Simulation summary

Ta substituting for As (6-fold site) in As2Se3 (space group C2/m) (1 in 12) was studied in r2SCAN+D3(BJ), where its substitution energy equals -1.04 eV.
A (10-10)-oriented surface of hexagonal Bi2RhMg6 (space group P-62m, hexagonal) (21.1 Å thin film) was studied in DFT-PBEsol, where its work function equals 3.74 eV.
Within DFT-HSE06, a (10-10)-oriented surface of rhombohedral NiSrSi2 (space group R-3m, rhombohedral) (4.5 Å thin film) is found to have a work function of 3.39 eV.
tetragonal Al2InAg3Se6 (space group I-4, tetragonal) was studied in DFT-HSE06 (remark: doubtful: it includes the strain energy of another functional's geometry), where its formation energy equals -0.69 eV per atom.